We ran optB88-vdW on ordered W0.5Mo0.5Se2 (P-6m2) and found that its softest optical mode frequency at q = 0 (negative if unstable) is 20.38 cm-1.
We ran MACE-MPA-0 (machine-learned potential) on GaB2AsSb2 (P3m1) (remark: doubtful: it relaxed to a cell whose proportions differ from the given one's by over 8%) and found that its softest optical mode frequency at q = 0 (negative if unstable) is 49.48 cm-1.
When HgMg2SeTe2 (P3m1) (biaxially strained by +2.4% in the (0001) plane, cell otherwise fixed) is calculated with DFT (PBEsol), the softest optical mode frequency at q = 0 (negative if unstable) is 24.84 cm-1.
We ran DFT (PBEsol) on CaMg2As2 (P-3m1) and found that its softest optical mode frequency at q = 0 (negative if unstable) is 110.6 cm-1.
When GeSe2 (I-42d) is calculated with DFT (PBE), the softest optical mode frequency at q = 0 (negative if unstable) is 46.95 cm-1.
When tetragonal PTO (P4mm) (biaxially strained by +1.6% in the (001) plane, cell otherwise fixed) is calculated with PET-MAD-S 1.6 (machine-learned potential), the softest optical mode frequency at q = 0 (negative if unstable) is 90.39 cm-1.
We ran DFT (PBEsol) on Ge2Bi2SeTe4 (Cm) and found that its softest optical mode frequency at q = 0 (negative if unstable) is -33.08 cm-1.
We ran MACE-MPA-0 (machine-learned potential) on layered lithium chromium oxide (remark: not the ground state) and found that its softest optical mode frequency at q = 0 (negative if unstable) is 152.4 cm-1.
We ran DFT (PBE) on Al3As2Sb (I-4m2) (fixed Ga3As2Sb cell) and found that its softest optical mode frequency at q = 0 (negative if unstable) is 72.38 cm-1.
We ran PET-OMAD-S (machine-learned potential) on WMoS6 (P4/mmm) and found that its softest optical mode frequency at q = 0 (negative if unstable) is -44.98 cm-1.
We ran MACE-MPA-0 (machine-learned potential) on Cd5HgTe6 (P-3m1) and found that its softest optical mode frequency at q = 0 (negative if unstable) is -34.76 cm-1.
When Ag2ZnSnS4 (I-42m) is calculated with DFT (PBEsol), the softest optical mode frequency at q = 0 (negative if unstable) is 40.00 cm-1.
We ran PET-OMat-S (machine-learned potential) on PdPtSi2 (Pmc2_1) and found that its softest optical mode frequency at q = 0 (negative if unstable) is 35.08 cm-1.
When Pd3Pt3GeSi2 (P-6) is calculated with MACE-MPA-0 (machine-learned potential), the softest optical mode frequency at q = 0 (negative if unstable) is 52.49 cm-1.
When beta-lithium aluminum oxide (fixed LiGaO2 cell) is calculated with DFT (PBEsol), the softest optical mode frequency at q = 0 (negative if unstable) is 183.8 cm-1, the average high-frequency dielectric constant is 2.823 and the directionally averaged long-wavelength refractive index is 1.680. As measured, unstrained LiAlO2 (orthorhombic, Pna21) has a refractive index of 1.604 (at 589 nm, least principal value).
When NbBi (I4_1md) (under biaxial strain of -0.8% in the (001) plane) is calculated with DFT-LDA, the softest optical mode frequency at q = 0 (negative if unstable) is 88.19 cm-1.